DFT (PBEsol) run on ZrWC2, (11-20)-oriented film, thickness ≈ 9 Å, indices referred to the ordered cell, Ta substituted for the outermost W finished: near-Fermi-level density of states (DOS, window half-width ≈ 0.2 eV) = 0.497 states/eV per atom
DFT (PBEsol) run on TaWN2 in No. 44, (100) surface plane, 4.4 Å thin film finished: near-Fermi-level density of states (DOS, window half-width ≈ 0.2 eV) = 0.890 states/eV per atom